Within PBEsol, HfGeSi2O8 (P2_1, #4) is found to have an enthalpy of formation of -2.62 eV/atom. Within PBE0@PBE, a thortveitite-type In2Ge2O7(110) slab (C2/m, #12) (10.5 Å film) is found to have an ionization potential (IP) of 9.20 eV. In4PAs3 (Amm2, #38) was studied in revPBE+D3(BJ), where its calculated occupied-unoccupied gap equals 0.000 eV. a NbMoN2(11-20) slab (P-6m2, #187) (5.8 Å film) was studied in PBE (remark: doubtful: it includes the strain energy of another functional's geometry), where its surface energy per unit area equals 2.19 J/m2. Within PBEsol, a MgCdZnO3(11-20) slab (P3m1, #156) (6.6 Å film) is found to have a mean nearest-neighbour distance of 1.945 Å, a z_max − z_min of the slab's atomic positions of 5.509 Å and a minimum atomic pair distance r_min of 1.845 Å. Within PET-OMAD-S (machine-learned potential), In2Al3GaN6 (Cm, #8) is found to have an isotropic aggregate VP of 7.304 km s⁻¹, a polycrystalline shear wave velocity of 3.998 km s⁻¹ and an elastic Debye temperature θD of 577.5 K. A 2D sheet of TaReS4 (Pm, #6) (1 layer) was studied in r2SCAN+rVV10 (remark: doubtful: it includes the strain energy of another functional's geometry), where its enthalpy of formation equals -1.00 eV/atom. A neutral O-site vacancy (VO) (site 3 of 3) in Fe4O3F5 (Amm2, #38) (24-atom cell) was studied in LDA, where its N(E) within ~0.4 eV of EF equals 0.613 states/eV per atom, its total spin moment ms of the cell equals 0.044 μB and its maximum site-projected spin moment equals 3.574 μB. Neutral interstitial O (O_i) in α-NaFeO2-type NaInO2 (R-3m, #166) (under +2.4% of biaxial strain in the (0001) plane (on the ordered crystal's own axes), 28-atom cell, from the pure elements) was studied in PBE, where its defect formation energy equals 1.16 eV. Within LDA, Sc6TiAlN8 (Fm-3m, #225) (remark: doubtful: it includes the strain energy of another functional's geometry) is found to have an enthalpy of formation of -2.14 eV/atom. Within HSE06@PBE, an InGa2N3(100) slab (Cmc2_1, #36) (14.9 Å film) is found to have an E_vac − E_CBM of 4.57 eV. a TiCrC2(11-20) slab (R-3m, #166) (7.3 Å film) was studied in PBE (remark: doubtful: it includes the strain energy of another functional's geometry), where its surface energy per unit area equals 2.85 J/m2. Within r²SCAN, a monoclinic KO3Cl(010) slab (5.6 Å film) is found to have an ionization potential (IP) of 7.20 eV. Within PET-OMat-S (machine-learned potential), Hf3P2SeS2 (Amm2, #38) is found to have a highest Gamma-point phonon wavenumber of the calculated cell of 387.6 cm⁻¹. The (110) surface of thortveitite-type Cd2As2O7 (C2/m) (10.9 Å film) was studied in PBE+D3, where its E_vac − E_CBM equals 5.33 eV. a LiYS2(11-20) slab (R-3m, #166) (3.9 Å film) was studied in PBEsol, where its surface energy per unit area equals 0.78 J/m2. A neutral S-site vacancy (VS) (4-fold site) in a sheet of TiS3 (32-atom cell) was studied in PBEsol (remark: doubtful: the moment doesn't fit the electron count, so bands are partly filled on this k-mesh), where its total spin moment ms of the cell equals 1.111 μB and its maximum site-projected spin moment equals 0.172 μB. Au2BrCl (I4_1md, #109) was studied in PBEsol, where its density ρ equals 8.072 g/cm³, its mean nearest-neighbour distance equals 2.322 Å, its length of lattice vector a equals 6.944 Å, its lattice constant c equals 8.692 Å, its avg. distance from Cl to its 2 NNs equals 2.295 Å and its avg. distance from Br to its 2 NNs equals 2.402 Å. Within GLLB-SC, Sb7AsS12 (Pm, #6) (remark: doubtful) is found to have a hole eff. mass (directional harmonic avg.) of 0.812 m_e. N-site O (ON) in Ge2SiN4 (I-42d, #122) (1 in 16) was studied in PBE+D3, where its total spin moment ms of the cell equals 0.926 μB and its maximum site-projected spin moment equals 0.623 μB. Al-site Ga (GaAl) (site 6 of 7) in Al7As4Sb3 (R3m, #160) (1 in 21) was studied in PBEsol, where its length of lattice vector a equals 4.163 Å, its lattice constant c equals 71.56 Å, its mean distance between the dopant and its 4 nearest neighbours equals 2.506 Å and its volumetric strain based on volume per atom equals -0.016 %. Ti2GeSi3 (C2, #5) was studied in PBEsol, where its minimum atomic pair distance r_min equals 2.535 Å. Within PBEsol, Ti-site Ta (TaTi) (site 1 of 2) in ZrTi3O8 (C222, #21) (1 in 9) is found to have a substitution energy of 0.82 eV. A neutral S-on-Cu antisite in CuCrS2 (R3m) (28-atom cell) was studied in PBEsol, where its total spin moment ms of the cell equals 20 μB and its maximum site-projected spin moment equals 2.529 μB.